1. rhombohedral Al3 Fe1 La2 [R-3m]: PBE formation energy from the elements -0.3 eV per atom
2. trigonal Mo1 S1 Se1 [P-3m1], +1.2% equibiaxial strain in (0001): PBE+D3(BJ) relative change in the (0001) interplanar spacing -0.440 %
3. rhombohedral Bi1 Li2 Nb1 O6 [R3], ordered, space group R3, 46% unlike pairs: PBE cell volume per atom 12 A^3/atom
4. orthorhombic ordered Ta0.5Nb0.5VO5 [Amm2], +3% equibiaxial strain in (001): PBE (remark: doubtful) hole effective mass (harmonic mean over directions) 2.575 m_0